SnSi2CGe2 (P3m1, no. 156), Al_Sn center, 1 in 4
functional: PET-OMat-S (machine-learned potential)
energy of substitution: -0.70 eV

MoSi2-type Hf2Cu (I4/mmm), Zr substituting for Hf, 1 in 18
functional: PBE
energy of substitution: 0.02 eV

SnGeSiN4 (Cc, no. 9), Nb_Sn center, 1 in 4
functional: TPSS
remark: doubtful: it includes the strain energy of another functional's geometry
energy of substitution: -1.07 eV

ordered Ge0.75Si0.25 (P-4m2, no. 115), In_Si center, 1 in 8
functional: PET-MAD-S 1.6 (machine-learned potential)
energy of substitution: 0.33 eV

TaMo3S8 (P-6m2, no. 187), As_S center (site 4 of 4), 1 in 24
functional: PBE+D3(BJ)
energy of substitution: 1.94 eV

Ti2ReRu (Fm-3m, no. 225), vanadium substituting for rhenium, 1 in 8
functional: PBE
energy of substitution: 0.66 eV

Co3GaSnS2 (R-3m, no. 166), Zn_Ga center, 1 in 4
functional: PBEsol
energy of substitution: 0.53 eV

LiHg3 (P63/mmc), Ag substituting for Li, 1 in 6
functional: LDA
energy of substitution: 1.28 eV

KBa2AsBr2 (Amm2, no. 38), Sr_Ba center, 1 in 8
functional: r²SCAN+D3(BJ)
remark: doubtful: it includes the strain energy of another functional's geometry
energy of substitution: 0.11 eV

ordered Zr0.75Ti0.25N (R-3m, no. 166), Sc_Zr center (site 2 of 2), 1 in 12
functional: PBE
energy of substitution: -0.53 eV

1T-RhTe2 (P-3m1), Br substituting for Te, 1 in 18
functional: PBE+D3(BJ)
energy of substitution: -0.15 eV

rock-salt barium sulphide (Fm-3m, no. 225), P_S center, 1 in 16
functional: PET-OMat-S (machine-learned potential)
energy of substitution: 2.94 eV

InGa2As3 (Cm, no. 8), Se_As center (next to 4 Ga), under +0.8% of biaxial strain in the (10-10) plane ({211} on the underlying cubic axes), 1 in 12
functional: PET-MAD-S 1.6 (machine-learned potential)
energy of substitution: -0.18 eV

Ca2BiNbO6 (Amm2, no. 38), Sr_Ca center, 1 in 8
functional: r²SCAN+rVV10
remark: doubtful: it includes the strain energy of another functional's geometry
energy of substitution: -0.06 eV

Ga6AsSb5 (Pmm2), Hg substituting for Ga (site 1 of 4), 1 in 12
functional: LAK
remark: doubtful: it includes the strain energy of another functional's geometry
energy of substitution: 1.64 eV

HfZr3O8 (I-42m), Y substituting for Zr (site 1 of 2), 1 in 12
functional: r2SCAN
energy of substitution: 2.58 eV

ordered Sc0.5Al0.5N (C2/m, no. 12), Ge_Al center (site 2 of 2), 1 in 6
functional: PET-OMAD-S (machine-learned potential)
energy of substitution: 3.39 eV

Cu2InScO4 (P2/m, no. 10), Cd_In center, 1 in 4
functional: MACE-MPA-0 (machine-learned potential)
energy of substitution: 1.20 eV

NaAlSi (P4/nmm, no. 129), Ge_Si center, 1 in 8
functional: LDA
energy of substitution: -0.35 eV

TlGaSSe (P3m1, no. 156), I_Se center (next to 3 Ga), 1 in 8
functional: vdW-DF-cx
remark: doubtful: it includes the strain energy of another functional's geometry
energy of substitution: 0.67 eV

AuCuO (Cmme), Hg substituting for Au, 1 in 8
functional: PET-MAD-S 1.6+D3(BJ) (machine-learned potential)
energy of substitution: -0.26 eV

Ti5Ge3 (P63/mcm), Ta substituting for Ti (8-fold site), 1 in 20
functional: PBEsol
energy of substitution: 0.61 eV

C15 ZrMo2, Mn_Mo center, 1 in 16
functional: PBEsol
energy of substitution: 0.07 eV

FeB-type TiSi (Pnma), Zr substituting for Ti, 1 in 16
functional: PBE
energy of substitution: -0.08 eV

BaLaAuSi3 (Amm2), Bi substituting for Si (site 1 of 6), 1 in 12
functional: LDA
energy of substitution: 0.30 eV

GeSi2 (Cm, no. 8), As_Si center (site 8 of 8), 1 in 16
functional: SevenNet-0 (machine-learned potential)
energy of substitution: -0.12 eV

ordered Ga0.5Al0.5P (R3m, no. 160), C_P center (next to 1 Al and 3 Ga), 1 in 14
functional: PBE
remark: doubtful: it includes the strain energy of another functional's geometry
energy of substitution: 2.85 eV

ordered MgSn0.5Si0.5N2 (C2, no. 5), Bi_Sn center, 1 in 4
functional: PBEsol+D3(BJ)
remark: doubtful: it includes the strain energy of another functional's geometry
energy of substitution: 2.83 eV

SnSi4C5 (P3m1), N substituting for C (site 3 of 5), 1 in 15
functional: MACE-MPA-0 (machine-learned potential)
energy of substitution: -0.84 eV

PtPdGeSi (P21/m), Ga substituting for Ge, 1 in 8
functional: PET-OMAD-S (machine-learned potential)
energy of substitution: -0.43 eV

ordered W0.5Mo0.5OS (P-6m2, no. 187), F_S center, 1 in 8
functional: PET-MAD-S 1.6 (machine-learned potential)
remark: doubtful: it includes the strain energy of another functional's geometry
energy of substitution: -1.42 eV

ordered HfTa0.5Nb0.5N2 (P3m1, no. 156), Sb_Ta center, 1 in 4
functional: PET-MAD-S 1.6 (machine-learned potential)
energy of substitution: 5.96 eV